[HISS + transition-state theory with a kT/h prefactor] O vacancy near the amorphous HfO2/amorphous In3GaZn2O8 interface, 6.4 Å into the amorphous In3GaZn2O8 from interface 1, total charge +2, reaction: H in the O vacancy + H on a nearby anion → the vacancy + H2 (remark: one path at one site in one model; not checked against measurements): base-10 logarithm of the reverse rate constant (s⁻¹) including zero-point energy at 125 °C = 2.3, base-10 logarithm of the reverse rate constant (s⁻¹) including zero-point energy at 400 °C = 6.9
[HSE06 + transition-state theory with a kT/h prefactor] O vacancy near the amorphous SiO2/amorphous InGaZnO4 interface, 3.3 Å into the amorphous InGaZnO4 from interface 1, total charge +1, reaction: H in the O vacancy → the vacancy + H on a nearby anion (remark: one path at one site in one model; not checked against measurements): base-10 logarithm of the reverse rate constant (s⁻¹) including zero-point energy at 125 °C = -3.7, base-10 logarithm of the reverse rate constant (s⁻¹) including zero-point energy at 400 °C = 3.3
[r2SCAN + transition-state theory with a kT/h prefactor] SiO2 on Si(110), Si dangling bond (backed by three Si, a centre of the Pb family) near the interface, 0.9 Å into the Si from interface 1, total charge 0, reaction: Si• + HCl → Si-Cl + H (remark: one path at one site in one model; the released atom ends up bonded, not free; not checked against measurements): base-10 logarithm of the reverse rate constant (s⁻¹) including zero-point energy at 125 °C = -0.2, base-10 logarithm of the reverse rate constant (s⁻¹) including zero-point energy at 400 °C = 5.4
[HISS + transition-state theory with a kT/h prefactor] a Si dangling bond (backed by three Si) near the interface of SiO2 on Si0.75Ge0.25(001) strained to Si, 0.8 Å into the Si0.75Ge0.25 from interface 2, total charge -1, reaction: Si-H + H in a bond of the channel → bare Si + H2 (remark: one path at one site in one model; the bonds that change differ from those named; the products have a lower arrangement; the same calculation in HSE06 missed its lab check): base-10 logarithm of the reverse rate constant (s⁻¹) including zero-point energy at 125 °C = 6.3, base-10 logarithm of the reverse rate constant (s⁻¹) including zero-point energy at 400 °C = 9.2